gaseous AsF2Br⁺, doublet, cation of: bromodifluoroarsine
functional: ωB97X-D3(BJ)
center-to-ligand As-F separation: 1.670 Å
As–Br distance: 2.234 Å
θ(Br–As–F): 109 °
F-As-F bond angle: 102 °

gaseous AsFCl, name: chlorofluoroarsenic
functional: ωB97X-D3(BJ)
As–F distance: 1.739 Å
As–Cl distance: 2.145 Å
θ(Cl–As–F): 98 °